SiH<sub>3</sub>Cl adsorbed on the Mo (111) facet by r2SCAN+rVV10//rev-vdW-DF2 (remark: the same calculation in rev-vdW-DF2 missed its lab check on binding energies; some starts fell apart, so it may be short-lived) -> Gibbs free energy change on adsorption (harmonic) at 200 °C and 10 Pa -1.03 eV, Gibbs free energy change on adsorption (harmonic) at 300 °C and 10 Pa -0.79 eV, Gibbs free energy change on adsorption (harmonic) at 400 °C and 10 Pa -0.55 eV